Calculated properties

HSE12+SOC predicts that Zr2PdN in R-3m has a calculated band gap of 0.00 eV.
evGW@r2SCAN predicts that Al₃In₂N₅ in R3m (at a pressure of 5 GPa) has a calculated band gap of 2.46 eV.
HSE06 predicts that In₂HgZnF₁₀ in P1̄ has a calculated band gap of 4.16 eV.
r2SCAN+D3(BJ)+SOC gives YSAt in P2₁/m (in the unit cell of BiSAt) a calculated band gap of 2.10 eV.
HSE06 predicts that LiBaSb in P4/nmm has a calculated band gap of 0.78 eV.
MGGAC predicts that In7P2As4Sb in R3m has a calculated band gap of 0.28 eV.
GLLB-SC predicts that GeBi₄Te₇ in P3̄m1 ([11̄00]–[0001] shear strain: +4.5%) has a calculated band gap of 0.99 eV. In experiments on unstrained GeBi4Te7 (P-3m1), the band gap is 0.21 eV (electrical resistivity).
r2SCAN+rVV10 predicts that AlZn₂Mo in P4/mmm has a calculated band gap of 0.00 eV.
PBEsol predicts that AgScBaS₂Se in Cmcm (at a pressure of 2 GPa) has a calculated band gap of 0.94 eV.
LDA gives Mg₂AsCl in P4/mmm a calculated band gap of 0.00 eV.
HSE06 predicts that TiSi3C4 in Pmm2 (+1% biaxial strain in the (001) plane, other dimensions held) has a calculated band gap of 2.22 eV.
GLLB-SC gives Mg2Sn2Se3Te in Cm (-1% biaxial strain in the (100) plane) a calculated band gap of 0.93 eV.
PBEsol predicts that CuTiZr₂ in P4/mmm (+3% biaxial strain in (100), no Poisson relaxation) has a calculated band gap of 0.00 eV.
TPSS predicts that Al₃Pt in Cmcm has a calculated band gap of 0.00 eV.
HSE06+D3 predicts that InS in R3̄m has a calculated band gap of 1.76 eV. As measured, InS (orthorhombic, Pnnm) has a band gap of 2.07 eV (4.2 K).
DSH gives Mg4SSe3 in Pm-3m (-1.6% uniaxial strain along [110]) a calculated band gap of 3.02 eV.